Computed values

Te substituting for S (site 2 of 3) in Cu3AsS4 (Pmn21) (1 in 16) was studied in PBEsol, where its density of states within about 0.4 eV of the Fermi level equals 0.276 states/eV per atom.
A neutral oxygen self-interstitial in LiLaC2O6 (C2/c) (40-atom cell) was studied in PBEsol, where its theoretical widest gap near the Fermi level equals 4.262 eV and its theoretical gap between filled and empty levels equals 4.262 eV.
Within PET-OMat-S (machine-learned potential), a nickel-on-cobalt substitution in YCoGa5 (P4/mmm) (1 in 4) is found to have a substitution energy of -0.1 eV.
Within rVV10, a neutral molybdenum-on-tellurium antisite defect (site 4 of 4) in TiMo3Te8 (Pmm2) (24-atom cell, from the pure elements) is found to have a formation energy of 3.8 eV.
Within r²SCAN, a neutral niobium vacancy (next to 13 Nb and 1 Rh) in Nb8Rh (I4/mmm) (27-atom cell) is found to have a density of states within about 0.4 eV of the Fermi level of 0.879 states/eV per atom.
Within r²SCAN, a lithium-on-vanadium substitution in V2GaC (P6_3/mmc) (1 in 16) is found to have a lattice constant a of 2.913 Å, a lattice constant c of 12.84 Å, a mean distance from the doped site to its 3 nearest neighbours of 2.066 Å and a change in volume per atom of 0.256 %.
Within r2SCAN+D3(BJ), AgGeSeS2 (C2/m) is found to have a density of states within about 0.2 eV of the Fermi level of 0.591 states/eV per atom.
Within rev-vdW-DF2, Ga substituting for Ni in PdNiGe (P4/nmm) (12.5% Ga) is found to have a density of states within about 0.4 eV of the Fermi level of 0.439 states/eV per atom.
Fe5CoPt4 (Pmmm) was studied in PBEsol, where its bulk modulus equals 227 GPa.
The (101) surface plane of MoCo3Al2 (P4/mmm) (10.5 Å film) was studied in r²SCAN, where its surface energy equals 3.0 J/m2.
WRhPt14 (P4/mmm) was studied in HSE06, where its density of states within about 0.4 eV of the Fermi level equals 0.869 states/eV per atom.
Within PET-MAD-S 1.6+D3(BJ) (machine-learned potential), Sn3SSe5 (P31m) is found to have a bulk modulus of 37 GPa.
The (11-20) surface of Mn2IrN (P-6m2) (4.0 Å film) was studied in PBEsol (remark: doubtful: the cell isn't fully relaxed), where its surface energy equals 3.3 J/m2.
Y5LuRu4Ni2 (I4/mmm) was studied in HISS, where its density of states within about 0.4 eV of the Fermi level equals 0.356 states/eV per atom and its energy of mixing from Y3Ru2Ni and Lu3Ru2Ni in the P4/mmm structure equals 1.007 meV/atom.
Within PBEsol, the (110) surface plane of AuCuF6 (P2_1/c) (8.6 Å film) is found to have a work function of 7.8 eV.
A neutral indium-on-gallium antisite defect in ordered CuIn1.5Ga0.5 (P-4m2) (24-atom cell, from the pure elements) was studied in SevenNet-l3i5 (machine-learned potential), where its formation energy equals 0.1 eV.
Within PBEsol, the (110) surface of Ca3Zn2Ga (P4/mmm) (10.2 Å film) (remark: doubtful) is found to have a density of states within about 0.2 eV of the Fermi level of 0.595 states/eV per atom.
A neutral manganese vacancy in MnTe2 (Cmcm) (24-atom cell) was studied in rVV10, where its mean outward shift of the defect site's first shell of neighbours equals -0.118 Å and its largest shift of a host atom equals 0.195 Å.
Within PET-MAD-S 1.6 (machine-learned potential), TiTa2Mo (Immm) is found to have a bulk modulus of 157 GPa.
The (11-20) surface plane of TiV3C2P2 (P3m1) (6.1 Å film) was studied in PBEsol, where its density of states within about 0.2 eV of the Fermi level equals 0.706 states/eV per atom.
Within PBEsol, the (001) surface plane of scheelite-type SrCrO4 (6.1 Å film) is found to have an ionization potential of 7.0 eV.
A (11-20) film of LaIrZn (about 11 Å thick) was studied in HSE03, where its theoretical band gap equals 0.0 eV.
A sulfur-on-boron substitution in Mg2B (C2/m) (1 in 18) was studied in LDA, where its density of states within about 0.4 eV of the Fermi level equals 0.301 states/eV per atom.
NbS2 (P42/mnm) was studied in HSE06, where its theoretical band gap equals 0.0 eV. Experiment gives NbS2 (2H, P63/mmc) a band gap of 0 eV (a metal, no gap).